First-principles data

| Compound | System | Method | Remark | Result |
|---|---|---|---|---|
| strontium-doped ZrO2 in the polar Pca2_1 phase, Sr on 3.12% of cation sites with compensating V_O on 1.56% of O sites | (111) film, equibiaxial strain +3%, one SQS realization, cell contents Zr31SrO63 | r2SCAN+rVV10 | - | mean Bader charge of Sr 1.60 e; mean Bader charge of Zr 2.69 e; mean Bader charge of O -1.35 e |
| Sr-doped m-HfO2 (P21/c), 3.12 cat% Sr, with 1.56% compensating O vacancies | polar-phase (111) in-plane lattice, ε_∥ = +1%, this phase in its lowest-energy epitaxial orientation, single quasirandom Hf31SrO63 supercell | r2SCAN+rVV10 | - | mean Bader charge of Sr 1.58 e; mean Bader charge of Hf 2.71 e; mean Bader charge of O -1.36 e |
| P42/nmc-phase Hf0.5Zr0.5O2 whose cation sites are 3.12% Sr and whose O sites are 1.56% vacant, the vacancies compensating the dopant | polar-phase (111) in-plane lattice, ε_∥ = +3%, this phase in its lowest-energy epitaxial orientation, single quasirandom Zr16Hf15SrO63 supercell | r2SCAN+rVV10 | the tetragonal cell is distorted, and is tetragonal only on average | mean Bader charge of Sr 1.59 e; mean Bader charge of Hf 2.72 e; mean Bader charge of Zr 2.69 e; mean Bader charge of O -1.36 e |
| strontium-doped Hf0.5Zr0.5O2 in the polar Pca2_1 phase, Sr on 9.38% of cation sites with compensating V_O on 4.69% of O sites | unstressed, disorder represented by a single Zr15Hf14Sr3O61 quasirandom cell | r2SCAN+rVV10 | - | mean Bader charge of Sr 1.60 e; mean Bader charge of Hf 2.71 e; mean Bader charge of Zr 2.67 e; mean Bader charge of O -1.36 e |
| P42/nmc-phase ZrO2 whose cation sites are 9.38% Sr and whose O sites are 4.69% vacant, the vacancies compensating the dopant | unstressed, disorder represented by a single Zr29Sr3O61 quasirandom cell | r2SCAN+rVV10 | the tetragonal cell is distorted, and is tetragonal only on average; nearer to cubic than to tetragonal | mean Bader charge of Sr 1.60 e; mean Bader charge of Zr 2.69 e; mean Bader charge of O -1.36 e |
| tetragonal (P42/nmc) ZrO2 with Sr on 6.25% of the cation sites and compensating vacancies on 3.12% of the O sites | clamped to the polar phase's (111) plane at 0% biaxial strain, in its own lowest orientation, one quasi-random Zr30Sr2O62 cell | r2SCAN+rVV10 | - | mean Bader charge of Sr 1.59 e; mean Bader charge of Zr 2.69 e; mean Bader charge of O -1.35 e |
| Sr-doped m-Hf0.5Zr0.5O2 (P21/c), 6.25 cat% Sr, with 3.12% compensating O vacancies | polar-phase (111) in-plane lattice, ε_∥ = 0%, this phase in its lowest-energy epitaxial orientation, single quasirandom Hf15Zr15Sr2O62 supercell | r2SCAN+rVV10 | the monoclinic phase is strongly distorted | mean Bader charge of Sr 1.60 e; mean Bader charge of Hf 2.72 e; mean Bader charge of Zr 2.68 e; mean Bader charge of O -1.36 e |
| P42/nmc-phase HfO2 whose cation sites are 9.38% Sr and whose O sites are 4.69% vacant, the vacancies compensating the dopant | unstressed, disorder represented by a single Hf29Sr3O61 quasirandom cell | r2SCAN+rVV10 | the tetragonal cell is distorted, and is tetragonal only on average | mean Bader charge of Sr 1.59 e; mean Bader charge of Hf 2.72 e; mean Bader charge of O -1.37 e |
| Sr-doped m-Hf0.75Zr0.25O2 (P21/c), 6.25 cat% Sr, with 3.12% compensating O vacancies | unstressed, disorder represented by a single Hf23Zr7Sr2O62 quasirandom cell | r2SCAN+rVV10 | - | mean Bader charge of Sr 1.60 e; mean Bader charge of Hf 2.72 e; mean Bader charge of Zr 2.67 e; mean Bader charge of O -1.36 e |
| cation-codoped polar orthorhombic ZrO2 containing Sr (3.12% of cation sites) and Mo (3.12% of cation sites) | unstressed, disorder represented by a single Zr30SrMoO64 quasirandom cell | r2SCAN+rVV10 | - | mean Bader charge of Sr 1.59 e; mean Bader charge of Zr 2.69 e; mean Bader charge of Mo 2.85 e; mean Bader charge of O -1.33 e |